First-principles data

polar orthorhombic HfO2 in Pca2_1, orthorhombic, complex formed by a magnesium substitutional on hafnium and interstitial hydrogen, charge 0, spin 1/2, about C1 symmetry, nucleus: O with 3 Hf at 2.05 to 2.15 Å, 2.76 Å from the atom with the most spin by r2SCAN on HSE06 geometries (remark: this charge is never the stable one; the electron may be partly the host's own) => quadrupole coupling eQVzz/h of ¹⁷O 2.18 MHz, net spin on the atom (in its Voronoi cell) 0.026 electrons
θ-Al2O3, complex formed by a gallium substitutional on aluminum and a nitrogen substitutional on oxygen, charge 0, spin 1/2, on the Al site with 4 O at a mean 1.77 Å and the O site with 3 Al at a mean 1.79 Å, about C1 symmetry, nucleus: O with 3 Al at 1.75 to 1.88 Å, 2.85 Å from the atom with the most spin by r2SCAN on HSE06 geometries => quadrupole coupling eQVzz/h of ¹⁷O 2.83 MHz, net spin on the atom (in its Voronoi cell) 0.013 electrons